Compound; Symmetry; Case; Functional; Remark; Result; observed
rhombohedral Si3Te4; R-3m; -; r²SCAN+rVV10; -; softest optical mode frequency at q = 0 (negative if unstable) 39.48 cm-1; -
tetragonal Mg2Sc2Cu; I4/mmm; -0.5% uniaxial strain along [100]; r²SCAN; -; softest optical mode frequency at q = 0 (negative if unstable) 122.3 cm-1; -
hexagonal MnSi2; P6_422; -; GGA-PBEsol; -; softest optical mode frequency at q = 0 (negative if unstable) 105.2 cm-1; -
tetragonal Ba2TaO4; I4/mmm; at 6 GPa; HSE; -; softest optical mode frequency at q = 0 (negative if unstable) 95.33 cm-1; -
Ni6Cu2C; Fm-3m; -; PET-OMat-S (machine-learned potential); -; softest optical mode frequency at q = 0 (negative if unstable) 102.8 cm-1; -
Pb4MgS5; R-3m; on the lattice of Pb4CdS5; PET-MAD-S 1.6 (machine-learned potential); -; softest optical mode frequency at q = 0 (negative if unstable) 30.57 cm-1; -
Mg2CuAlSe4; I-42m; -3% biaxial strain in the (100) plane; SOGGA; -; softest optical mode frequency at q = 0 (negative if unstable) 51.94 cm-1; -
orthorhombic Al3NPAs; Imm2; -; GGA-PBEsol; -; softest optical mode frequency at q = 0 (negative if unstable) 96.56 cm-1; -
NbF4; I4/mmm; +2% uniaxial strain along [100], other dimensions held; r²SCAN+rVV10; -; softest optical mode frequency at q = 0 (negative if unstable) 51.00 cm-1; -
orthorhombic LuTaN2O; Fmm2; -; GGA-PBEsol; -; "softest optical mode frequency at q = 0 (negative if unstable) -140.7 cm-1; average ε∞ 9.271; mean long-wavelength refractive index 3.045"; -
tetragonal BaNi2Sn2O7; I4/mmm; -; SevenNet-0 (machine-learned potential); not the ground state; softest optical mode frequency at q = 0 (negative if unstable) 87.28 cm-1; -
rhombohedral GeBi2SeTe3; R3m; -; GFN1-xTB (tight binding); -; softest optical mode frequency at q = 0 (negative if unstable) 36.93 cm-1; -
Sn3S2Se4; Cm; +0.5% biaxial strain in the (001) plane; rVV10; -; softest optical mode frequency at q = 0 (negative if unstable) 47.49 cm-1; -
orthorhombic InSe; Pnnm; -; r²SCAN; -; "softest optical mode frequency at q = 0 (negative if unstable) 36.33 cm-1; average ε∞ 9.733; mean long-wavelength refractive index 3.120"; InSe (phase not stated): electronic permittivity = 4.9 (along c)
tetragonal CaSn2Bi; P4/mmm; -; MACE-MPA-0 (machine-learned potential); -; softest optical mode frequency at q = 0 (negative if unstable) 23.47 cm-1; -
rhombohedral GaAl3SbAs3; R3m; -; SevenNet-l3i5 (machine-learned potential); -; softest optical mode frequency at q = 0 (negative if unstable) 46.54 cm-1; -
Hf2MgN; Cmcm; -; PET-OMat-S (machine-learned potential); -; softest optical mode frequency at q = 0 (negative if unstable) 60.28 cm-1; -
eta-Ti3N2; R-3m; at 20 GPa; GFN1-xTB (tight binding); -; softest optical mode frequency at q = 0 (negative if unstable) 166.1 cm-1; -
cubic HfIrCuAl; F-43m; -; HISS; -; softest optical mode frequency at q = 0 (negative if unstable) 96.24 cm-1; -
trigonal K4SeSO6; P3m1; -1% biaxial strain in the (0001) plane; r²SCAN+D3(BJ); -; "softest optical mode frequency at q = 0 (negative if unstable) -65.51 cm-1; average ε∞ 2.494; mean long-wavelength refractive index 1.579; linear birefringence (e-ray index minus o-ray index) -0.044"; -
white tin (Sn); -; -; GFN1-xTB (tight binding); -; softest optical mode frequency at q = 0 (negative if unstable) -56.26 cm-1; -
orthorhombic TaCoNiCu; Pmmm; -; PET-OMat-S (machine-learned potential); -; softest optical mode frequency at q = 0 (negative if unstable) 123.5 cm-1; -
rhombohedral In3Ga2P4Sb; R3m; +1.6% biaxial strain in the (0001) plane; PET-OMAD-S (machine-learned potential); -; softest optical mode frequency at q = 0 (negative if unstable) 29.95 cm-1; -
CaLaPd2As2; P-3m1; -; r²SCAN; -; softest optical mode frequency at q = 0 (negative if unstable) 70.07 cm-1; -
Cu2Au2Ag; C2/c; +1.5% biaxial strain in the (001) plane, other dimensions held; r²SCAN; -; softest optical mode frequency at q = 0 (negative if unstable) 34.38 cm-1; -
tetragonal Zr2AgGa; P4/mmm; -; PET-MAD-S 1.6 (machine-learned potential); -; softest optical mode frequency at q = 0 (negative if unstable) 105.4 cm-1; -
orthorhombic Rh3Al5; Cmm2; -; GGA-PBEsol; -; softest optical mode frequency at q = 0 (negative if unstable) -71.13 cm-1; -
cubic TiCr2; Fd-3m; +3.38% shear strain between [001] and [110]; PET-OMat-S (machine-learned potential); -; softest optical mode frequency at q = 0 (negative if unstable) 225.2 cm-1; -
orthorhombic Zr3InB4; Pmmm; -; MACE-MPA-0 (machine-learned potential); -; softest optical mode frequency at q = 0 (negative if unstable) 84.88 cm-1; -
monoclinic LiVF6; C2/m; -1.2% uniaxial strain along [001]; r²SCAN; -; "softest optical mode frequency at q = 0 (negative if unstable) -38.07 cm-1; average ε∞ 2.444; mean long-wavelength refractive index 1.563"; -
γ-Si3N4; Fd-3m; +1% biaxial strain in the (111) plane; non-SCC DFTB (tight binding); -; softest optical mode frequency at q = 0 (negative if unstable) -470.0 cm-1; -
rhombohedral CdZn4Te5; R3m; -; GGA-PBEsol; -; softest optical mode frequency at q = 0 (negative if unstable) 25.86 cm-1; -